Computed values

formula & space group & functional & result \\
\hline
KCrSe₂ & R3m, no. 160 & r2SCAN shifted to the HSE06 gap & refractive index extrapolated to infinite wavelength 2.65; electronic contribution to the dielectric constant 7.03; RI at 589 nm 3.28; Δn (long-wavelength limit) 0.295; birefringence value (Δn) at λ = 589 nm 0.684; photon energy at which the direct absorption coefficient reaches 1 μm⁻¹ 2.13 eV \\
C₁₄H₁₀N₄ & P2₁/c, no. 14 & r2SCAN+rVV10 shifted to the HSE06 gap & refractive index extrapolated to infinite wavelength 1.75; electronic contribution to the dielectric constant 3.07; RI at 589 nm 1.79; Δn (long-wavelength limit) 0.130; birefringence value (Δn) at λ = 589 nm 0.145; Abbe value 32 \\
Lu₂GeO₅ & P2₁/c, no. 14 & r2SCAN shifted to the HSE06 gap & refractive index extrapolated to infinite wavelength 1.88; electronic contribution to the dielectric constant 3.54; RI at 589 nm 1.91; Δn (long-wavelength limit) 0.047; birefringence value (Δn) at λ = 589 nm 0.049; Abbe value 52 \\
BaPb₂IF₅ & P4/nmm, no. 129 & r2SCAN shifted to the HSE06 gap & refractive index extrapolated to infinite wavelength 1.98; electronic contribution to the dielectric constant 3.92; RI at 589 nm 2.05; Δn (long-wavelength limit) 0.055; birefringence value (Δn) at λ = 589 nm 0.072; Abbe value 20 \\